First-principles data

HSE06 run on CrTe [I-4m2] (remark: not the ground state; doubtful) finished: theoretical band gap = 0.4 eV [experiment: CrTe (B8_1 (NiAs type), P63/mmc): band gap = 0 eV (metallic, no gap)]
rVV10 run on C6H11Cl3O2 [P21/c] finished: theoretical band gap = 5.1 eV
HSE06 run on GeSe2Sn [Pmn21], uniaxial strain ε = +0.5% along [100] finished: theoretical band gap = 1.0 eV
revM06 run on AuLaSe2 [Pc] finished: theoretical band gap = 3.9 eV
HISS run on CFe2SnW [P4/mmm], (001) in-plane biaxial strain of +2%, no out-of-plane cell relaxation finished: theoretical band gap = 0.0 eV
HSE06 run on Ga2In2P5Y [Immm] finished: theoretical band gap = 0.0 eV
SCAN+rVV10 run on Pd8Tl [I4/mmm], at the lattice parameters of Pd8Al finished: theoretical band gap = 0.0 eV
HSE06 run on V2MoO8 [Cmm2], -1.5% uniaxial strain along [100] finished: theoretical band gap = 2.1 eV